First-principles data

Q: What does r2SCAN+SOC give for Ag substituting for Hg in MgHg3Te4 in P-43m (1 in 12)?
A: The substitution energy is 0.51 eV.

Task: estimate the HISS result for Sc3Te2Se2 in No. 12.
Answer: density of states within about 0.2 eV of the Fermi level 0.264 states/eV per atom